Simulation summary

the study of doping limits (r2SCAN+rVV10, against HSE06's band edges) predicts that Cd2 Cu1 In1 S4 in I-4 has a p-type doping limit relative to the valence band maximum of 0.48 eV and an EC − EF at the n-type doping limit of 0.10 eV.
the study of doping limits (r2SCAN+rVV10, against HSE06's band edges) predicts that Bi1 F1 Pb1 Se2 in P4/nmm has a p-type doping limit relative to the valence band maximum of 0.70 eV and an EC − EF at the n-type doping limit of 0.01 eV.